Crystal; Symmetry; Theory; Result
V2OF5; P1; r²SCAN, Reuss's bound at 300 K; Reuss bulk modulus at 300 K by r2SCAN 23.0 GPa
Y2AsS; R-3m, No. 166; G0W0 from r²SCAN; "lifetime of electrons at 2 eV by G0W0 6.1 fs; inelastic mean free path of electrons at 2 eV by G0W0 4.2 nm; inelastic mean free path of electrons at 5 eV by G0W0 1.0 nm; lifetime of holes at 2 eV by G0W0 26.2 fs; inelastic mean free path of holes at 2 eV by G0W0 8.4 nm"